Calculated properties

vdW-DF3-opt2 gives a film with its surfaces parallel to the (100) planes of GeHfTe (around 10 angstroms thick, outermost germanium swapped out for tin) (remark: doubtful) an average DOS within approximately ±0.2 eV of the Fermi level of 0.308 states/eV per atom. r2SCAN gives the (1 0 0) face of LaMg₅Y₂ (I4/mmm) (7.9 Å thick) a theoretical band gap Eg of 0.0 eV. HISS predicts that MgCd5Te6 (R3) has a theoretical max. energy gap near EF of 2.159 eV and a theoretical E_gap (HOMO-LUMO) of 2.159 eV. PBEsol predicts that a film with its surfaces parallel to the (110) planes of F₅K₄Rb (film thickness ~11 Å, {321}-oriented with respect to the parent cubic axes, Cs in place of the outermost K) has an ionization potential of 5.2 eV. LDA gives Pt2CuAl (I4/mmm) (remark: doubtful: it includes the strain energy of another functional's geometry) an E_form of -0.7 eV/atom. PBEsol predicts that the (100) surface of RaAg2SiSe4 (I222) (10.3 Å film) (remark: doubtful: the cells may differ in a second way, such as a distortion that only some of them made, so their differences needn't come from the stated change) has an E_surf of 0.3 J/m2. PBEsol predicts that Al substituting for Ga (4-fold site) in SrFeGa4 (Pmma) (1 in 16) (remark: doubtful: a label or description may not fit the structure that was computed) has a ΔE_sub of 0.0 eV. optB88-vdW gives AuNbPt (Cmcm) an average DOS within approximately ±0.2 eV of the Fermi level of 0.626 states/eV per atom. LDA gives a 2D slab of At₂Br (C2) (4-layer) an ionization potential of 6.2 eV. optPBE-vdW gives the (0 0 1) face of Al₃Ga₂N₅ (I4/mmm) (10.3 Å thick) an E_vac − E_CBM of 2.9 eV. PBEsol predicts that AgLa₂Mg₄Pt (Amm2) has a lowest zone-centre optic mode frequency (negative when imaginary) of 61.53 1/cm. r2SCAN predicts that BiSSc₄Te₂ (Pmmm) has a ρ_calc of 5.849 g/cc, an average nearest-neighbor distance ⟨dNN⟩ of 2.797 Å, a unit cell dimension a of 4.033 Å, a lattice parameter b of 5.786 Å, a cell parameter along the c axis of 8.225 Å and a mean separation ⟨d⟩ between sulfur and its 6 closest neighbors of 2.737 Å. HSE06 gives a Ti-for-Sb substitution (Ti_Sb) (next to 6 Te) in GeSSb₄Te₆ (P3̄m1) (1 out of 16) a total spin magnetic moment of the cell of 1 μ_B and a largest local magnetic moment (spin contribution) of 0.990 μ_B. PBEsol predicts that a neutral missing Fe atom (v_Fe) in Al₈EuFe₄ (I4/mmm) (calculated in a cell of 26 atoms) has an average DOS within approximately ±0.4 eV of the Fermi level of 1.063 states/eV per atom, a spin polarisation near the Fermi level of 25.75 %, a total spin magnetic moment of the cell of 21.84 μ_B and a largest local magnetic moment (spin contribution) of 6.554 μ_B. HSE06 predicts that a Hg-for-Cd substitution (Hg_Cd) in CdMgP₄Si₂ (I4̄) (1 out of 4) (remark: doubtful: it includes the strain energy of another functional's geometry) has a ΔE_sub of 0.5 eV. r2SCAN predicts that a Cd-for-Si substitution (Cd_Si) in dihafnium silicide (I4/mcm) (x_Cd = 12.5%) has an average DOS within approximately ±0.4 eV of the Fermi level of 0.529 states/eV per atom. r2SCAN gives the (1 1 0) face of Cl₄F₂Rb₂V (C2/m) (16.8 Å thick) an ionization potential of 6.3 eV. r2SCAN+rVV10 predicts that CuGeSiTi (P4/nmm) has an atomic volume of 14 Å³/atom. PBEsol gives the (0 1 0) face of InPtSr (Pnma) (6.8 Å thick) a work function Φ of 3.2 eV. PBEsol gives a film with its surfaces parallel to the (112̄0) planes of AgIn₂Ni₂ (around 9 angstroms thick, outermost silver swapped out for cobalt) an average DOS within approximately ±0.2 eV of the Fermi level of 0.853 states/eV per atom, a spin polarisation near the Fermi level of -37.70 % and a largest local magnetic moment (spin contribution) of 1.557 μ_B. PBEsol gives the (1 0 0) face of Se₆TlU₂ (Immm) (7.8 Å thick) an average DOS within approximately ±0.2 eV of the Fermi level of 1.506 states/eV per atom, a spin polarisation near the Fermi level of 93.07 % and a largest local magnetic moment (spin contribution) of 2.095 μ_B. PBEsol gives a neutral missing Y atom (v_Y) (next to 3 As and 3 Te) in As₃SbTe₄Y₈ (R3̄m) (calculated in a cell of 32 atoms) an average DOS within approximately ±0.4 eV of the Fermi level of 0.305 states/eV per atom. PBEsol predicts that the (100) surface of Ag5F3Br2 (C2/m) (10.3 Å film) has a theoretical band gap Eg of 0.2 eV. PBEsol predicts that the (1 1 0) face of AgHfZr₂ (P4/mmm) (8.9 Å thick) has an E_surf of 1.8 J/m2. LDA gives the (0 1 0) face of NNbTa (P2₁/m) (9.3 Å thick) an average DOS within approximately ±0.2 eV of the Fermi level of 0.612 states/eV per atom. LDA predicts that a neutral missing Ba atom (v_Ba) in AgAs₂AuBa₂ (P6̄m2) (relative to the pure elements, supercell of 24 atoms) (remark: doubtful: it includes the strain energy of another functional's geometry) has a defect formation energy of 4.5 eV. HSE06 predicts that the (10-10) surface of Li3CeSb2 (P-3m1) (7.9 Å film) has a largest local magnetic moment (spin contribution) of 1.000 μ_B. PBEsol predicts that a film with its surfaces parallel to the (100) planes of Ge₃O₈Zn₂ (film thickness ~10 Å, plane indexed on the ordered lattice) has an E_vac − E_CBM of 4.0 eV. r2SCAN-L predicts that UNiPt4 (F-43m) has an average DOS within approximately ±0.4 eV of the Fermi level of 1.678 states/eV per atom. PBEsol predicts that O substituting for N (site 2 of 2) in MgSc3N (P1) (1 in 6) has a ΔE_sub of -2.1 eV. LDA gives the (100) surface of SnGe4 (I41/a) (9.2 Å film, hydrogen-capped) an ionization potential of 4.5 eV. r2SCAN+rVV10 gives a neutral Sc-on-Al antisite (site 1 of 2) in Sc5Al3 (P4/mmm) (32-atom cell) an average DOS within approximately ±0.4 eV of the Fermi level of 0.896 states/eV per atom.